Calculated properties

* Si2CN4 (space group Aea2), Zn on C's site: HSE06 r_min(Zn–N), charge state q = +2 1.91 angstrom, displacement of Zn from the lattice site in charge state +2 1.64 angstrom, r_min(Zn–N), charge state q = +1 1.88 angstrom, displacement of Zn from the lattice site in charge state +1 1.52 angstrom, r_min(Zn–N), charge state q = -1 1.76 angstrom, displacement of Zn from the lattice site in charge state -1 0.65 angstrom